First-principles data

Crystal, Space group, Theory, ΔE_f [eV/atom]
RbKOsO2F4, Cm, DFT (r2SCAN), -2.21